Simulation summary

Crystal & Symmetry & System & Functional & Remark & Substitution energy [eV] \\
\hline
Ta₅Zr₂C₇ & C2/m, #12 & P substitutional on C (site 3 of 4), 1 out of 21 & PBEsol & doubtful: it includes the strain energy of another functional's geometry & 1.52 \\